We ran ωB97X-D3(BJ) on the bimolecular gas-phase insertion step SiH2 + WF6 → W(SiH2F)F5 and found that its Hirshfeld charge on the W in the product is 0.82 e and its Hirshfeld charge on the Si in the product is 0.34 e. When the addition reaction WOCl4 + HCl → W(OH)Cl5 in the gas phase is calculated with ωB97X-D3(BJ), the Hirshfeld charge on the W in the product is 0.63 e.